DFT results

Compound & Space group & System & Functional & Result \\
\hline
tetragonal Sc3Au2Zn & #123 & - & DFT-PBEsol & frequency of the lowest Γ-point optical mode (negative values denote imaginary frequencies) 55.83 1/cm \\
tetragonal WTiSi2 & #99 & - & PET-OMAD-S (machine-learned potential) & frequency of the lowest Γ-point optical mode (negative values denote imaginary frequencies) 177.4 1/cm \\
trigonal SiRu2O6 & #162 & - & DFT (r2SCAN) & frequency of the lowest Γ-point optical mode (negative values denote imaginary frequencies) 125.9 1/cm \\
orthorhombic Sr3Ga2SnPb & #44 & on the lattice of Sr3Ga2SnGe & PET-OMAD-S (machine-learned potential) & frequency of the lowest Γ-point optical mode (negative values denote imaginary frequencies) 30.46 1/cm \\
orthorhombic Ti2HfCN2 & #44 & - & DFT-PBEsol & frequency of the lowest Γ-point optical mode (negative values denote imaginary frequencies) 191.2 1/cm; electron-phonon coupling constant λ 0.529; electron mean free path at 300 K 5.640 nm \\
Na4Be4AsP3 & I4mm & at 6 GPa & DFT (r2SCAN) & frequency of the lowest Γ-point optical mode (negative values denote imaginary frequencies) 150.3 1/cm; mean high-frequency relative permittivity 6.813; n_avg (long-wavelength limit, mean over directions) 2.610 \\
Mg2SiSe4 & Fd-3m & at 1.5 GPa & PET-OMAD-S (machine-learned potential) & frequency of the lowest Γ-point optical mode (negative values denote imaginary frequencies) 67.89 1/cm \\
tetragonal Ti4Ni4In2BiSb & #82 & - & hybrid DFT (HSE06) & frequency of the lowest Γ-point optical mode (negative values denote imaginary frequencies) 91.65 1/cm \\
tetragonal PoAlGaTe4 & #82 & - & PET-MAD-S 1.6 (machine-learned potential) & frequency of the lowest Γ-point optical mode (negative values denote imaginary frequencies) 62.76 1/cm \\
tetragonal ordered Cd0.8Hg0.2Te & #119 & - & PET-OMat-S (machine-learned potential) & frequency of the lowest Γ-point optical mode (negative values denote imaginary frequencies) 22.55 1/cm; average lattice thermal conductivity at 300 K 1.911 W m-1 K-1; κ_L (⊥ c, 300 K) 2.168 W m-1 K-1; isotropic average of the lattice thermal conductivity tensor at 300 K in the absence of isotopic disorder 1.923 W m-1 K-1 \\
tetragonal BeOsSn & #107 & - & DFT-PBEsol & frequency of the lowest Γ-point optical mode (negative values denote imaginary frequencies) 121.0 1/cm \\
RbLiBr2 & Immm & at 3 GPa & DFT (r2SCAN) & frequency of the lowest Γ-point optical mode (negative values denote imaginary frequencies) 46.04 1/cm; mean high-frequency relative permittivity 2.787; n_avg (long-wavelength limit, mean over directions) 1.669 \\
NbRh3Ge2 & P4/mmm & - & hybrid DFT (HSE06) & frequency of the lowest Γ-point optical mode (negative values denote imaginary frequencies) 72.05 1/cm \\
Al2PAs & I-42d & - & PET-OMat-S+D3(BJ) (machine-learned potential) & frequency of the lowest Γ-point optical mode (negative values denote imaginary frequencies) 102.0 1/cm \\
Mg2Sc2Ni & I4/mmm & -2% biaxial strain in the (001) plane & DFT (r2SCAN) & frequency of the lowest Γ-point optical mode (negative values denote imaginary frequencies) 119.0 1/cm \\
ZrTiSi2O8 & Immm & - & DFT (r2SCAN) & frequency of the lowest Γ-point optical mode (negative values denote imaginary frequencies) 54.90 1/cm; average lattice thermal conductivity at 300 K 7.733 W m-1 K-1; isotropic average of the lattice thermal conductivity tensor at 300 K in the absence of isotopic disorder 7.780 W m-1 K-1 \\
cubic ZrPtNi4 & #216 & - & N12 & frequency of the lowest Γ-point optical mode (negative values denote imaginary frequencies) 116.0 1/cm \\
TaV3C2N2 & P3m1 & - & PET-OMAD-S (machine-learned potential) & frequency of the lowest Γ-point optical mode (negative values denote imaginary frequencies) 121.7 1/cm \\
InSeS & P21/c & - & DFT (r2SCAN) & frequency of the lowest Γ-point optical mode (negative values denote imaginary frequencies) 44.64 1/cm; average lattice thermal conductivity at 300 K 2.239 W m-1 K-1; isotropic average of the lattice thermal conductivity tensor at 300 K in the absence of isotopic disorder 2.249 W m-1 K-1 \\
rhombohedral HgIn4As4Se & #160 & - & DFT (r2SCAN) & frequency of the lowest Γ-point optical mode (negative values denote imaginary frequencies) 20.87 1/cm \\
c-boron nitride & - & +0.75% shear strain between [110] and [001] & DFT (r2SCAN) & frequency of the lowest Γ-point optical mode (negative values denote imaginary frequencies) 1033 1/cm \\
Sn2Se & P63/mmc & - & HISS & frequency of the lowest Γ-point optical mode (negative values denote imaginary frequencies) -70.92 1/cm \\
tetragonal KN3 (potassium azide) & #123 & - & DFT (LDA) & frequency of the lowest Γ-point optical mode (negative values denote imaginary frequencies) 102.0 1/cm \\
trigonal Au2TiF6 & #162 & - & DFT-PBEsol & frequency of the lowest Γ-point optical mode (negative values denote imaginary frequencies) -37.53 1/cm \\